First-principles data

In2TeSe (R3m), sheet, 3 layers
functional: PBE+D3(BJ)
remark: doubtful
ionization potential: 4.8 eV